Simulation summary

Calculations on Cu(dmap)2 adsorbed on Al-terminated θ-CuAl2(001) precovered with 15.9 Al per nm² (1.83 nm² cell, dmap: 1-dimethylamino-2-propoxide) with rev-vdW-DF2 (remark: an adsorbed state may be short-lived) yield a smallest bond length between Cu of the adsorbate and Al of the surface of 2.44 Å, a smallest bond length between O of the adsorbate and Al of the surface of 1.77 Å, a longest C–C bond in the adsorbed species of 1.53 Å, a longest intra-adsorbate Cu-O bond length of 2.18 Å, a longest intra-adsorbate C-O bond length of 1.43 Å and a r(Cu–N) within the adsorbate of 2.12 Å.